DFT results

With PBE+D3(BJ), we obtain for trigonal ordered InSe0.5S0.5 (P-3m1) a C13 of 13.22 GPa, a C33 of 37.43 GPa and a C44 of 9.38 GPa. With DFT-PBE, we obtain for monoclinic ordered Hf0.5Ti0.5GeSi (C2) a DOS near E_F (about ±0.2 eV) of 0.339 states/eV per atom. With DFT-PBEsol, we obtain for a (010) slab of orthorhombic Nb2O8VW (Cmm2) (6.8-Å-thick slab) (remark: not the ground state) an E_vac − E_F of 5.01 eV. Calculations on a (10-10) slab of wurtzite GaN (8.3-Å-thick slab) with DFT (LDA) (remark: doubtful: it includes the strain energy of another functional's geometry) yield a γ_surf of 1.90 J m⁻². Calculations on a (11-20) slab of rhombohedral BaPbSSe (R3m) (9.0-Å-thick slab) with rSCAN yield a calculated band gap of 2.20 eV. Calculations on the (001) surface of alpha-cristobalite SiO2 (P41212) (8.9 Å film) with SevenNet-l3i5+D3(BJ) (machine-learned potential) yield a γ_surf of 2.11 J m⁻². Experimentally, SiO2 (phase not stated) has a mean surface energy of 0.287 J/m² (surface free energy in vacuo). Calculations on the (010) surface of WMoGeSi3 (Amm2) (4.6 Å film) with DFT-PBE yield an E_vac − E_F of 4.37 eV. Calculations on a B-on-C substitution (B_C) (site 3 of 6) in trigonal C6Nb3Si2Zr (P3m1) (1 out of 18) with DFT-r2SCAN yield a cell length a of 3.333 angstrom, a c lattice constant of 16.75 angstrom, a mean dopant–neighbour distance over the 4 closest atoms of 2.047 angstrom and a volume change per atom of 1.185 %. With DFT-HSE06, we obtain for the (11-20) surface of In3P2Sb (P3m1) (4.4 Å film) an EA of 3.39 eV. Calculations on a neutral Te vacancy (next to 3 Ge) in ScGe2SbTe5 (P3m1) (36-atom cell, from the pure elements) with rVV10 yield a defect formation enthalpy ΔH_f of 2.06 eV. With SevenNet-l3i5 (machine-learned potential), we obtain for a (010) slab of monoclinic As5Ga6P (Cm) (12.1-Å-thick slab) a γ_surf of 0.53 J m⁻². Calculations on the (11-20) surface of GaAlSb2 (R3m) (4.4 Å film) with DFT-PBE yield a γ_surf of 0.41 J m⁻². Calculations on a (0001) slab of hexagonal CrSi2 (6.4-Å-thick slab) with DFT-PBE (remark: doubtful) yield a γ_surf of 1.91 J m⁻². With DFT-r2SCAN, we obtain for a neutral O interstitial defect (O_i) in half-Heusler PdSnZr (24-atom supercell) a max. displacement of host atoms of 0.430 angstrom. With DFT (LDA), we obtain for a Mn-on-Cr substitution (Mn_Cr) in trigonal CrMo2N4W (P-3m1) (1 out of 4) (remark: doubtful) a substitution energy E_sub of 0.64 eV. With DFT-PBEsol, we obtain for monoclinic ordered K4Zn0.5Hg0.5PAs (Pm) an average electron effective mass of 0.26 m₀.